First-principles data

At the DD-RSH-CAM with spin-orbit coupling level, Rb2CuInCl6 [Fm-3m] shows a calculated band gap of 2.99 eV.

At the DFT (r2SCAN) level, GdZnSi (gadolinium zinc silicide) [P-6m2] shows a calculated band gap of 0.00 eV.

According to DFT (r2SCAN), Hf2SnO6 (hafnium tin oxide) [Pnnm] has a calculated band gap of 3.74 eV.

At the hybrid DFT (HSE06) level, layered antiperovskite Na4OI2 shows a calculated band gap of 3.64 eV.

According to hybrid DFT (HSE06), In4SnTeS4 [R3m] has a calculated band gap of 0.58 eV.

According to hybrid DFT (HSE06), SrCeN2 (strontium cerium nitride) [P4/mmm] has a calculated band gap of 0.72 eV.

According to hybrid DFT (HSE06), the K-Ca-Bi compound KCaBi [P63/mmc] has a calculated band gap of 0.39 eV.

According to hybrid DFT (HSE06), K2PtH3 [Cmmm] has a calculated band gap of 1.81 eV.

At the DD-r2SCANH with spin-orbit coupling level, SrLa2Ga2O7 [I4/mmm] shows a calculated band gap of 5.59 eV.

At the hybrid DFT (HSE06) level, K3O(NO2) [I4cm] shows a calculated band gap of 1.31 eV.

At the DFT (r2SCAN) level, KHg2In2 [I4/mmm] shows a calculated band gap of 0.00 eV.

According to DFT (r2SCAN), LiReO4 (lithium rhenium oxide) [F-43m] has a calculated band gap of 4.90 eV.